[HSE06 ΔSCF on r²SCAN+rVV10 geometries] clean monoclinic HfO2(-111) surface, surface Hf atom (bonded to 6 O, and to Cl of the adsorbate; 1.3 Å below the adsorbate-free surface's top heavy atom; one of 2 alike) beside intact adsorbed MoOCl4, 0.76 nm⁻² coverage (remark: its lab check passed, but had no case like this; its calibration, in a metal, may not carry over; less sure for a transition metal in a compound): E_B(Hf 4f7/2) (adsorbate-free surface E_vac = 0, calibrated to one experimental line) = 21.62 eV